[HSE06] SrCaLa2Te4 (space group P2/m): calculated bandgap energy = 0.00 eV
[HSE06] Rb2InCrBr6 (space group Fm-3m): calculated bandgap energy = 0.66 eV
[r²SCAN] Cl3 H4 N1 Pb1 (space group R3, No. 146): calculated bandgap energy = 3.11 eV
[HSE06] BaNiSi (space group P213): calculated bandgap energy = 0.00 eV
[HSE06] Ca2 O4 Ti1 (space group I4/mmm, No. 139): calculated bandgap energy = 3.44 eV
[r²SCAN] C2 Nb3 (space group Fddd, No. 70): calculated bandgap energy = 0.00 eV
[r²SCAN] Co1 Fe1 P4 (space group P2/m, No. 10): calculated bandgap energy = 0.00 eV
[r²SCAN+rVV10] Rb2CaBe2Se4 (space group C2/m): calculated bandgap energy = 2.83 eV